Computed values

When Mo bicrystal (bcc) with O interstitial at its asymmetric Σ27 (1 -4 1)/(-11 -4 5) boundary, 35.4° (position 64 in the MLIP stability order of 87 sites (most stable = 1), coverage of 0.79 solute atoms per nm²) is calculated with DFT-r2SCAN (remark: not checked against measurements; the solute changed the boundary's structure), the segregation energy from its most stable site in bulk Mo (negative if bound) is -1.26 eV.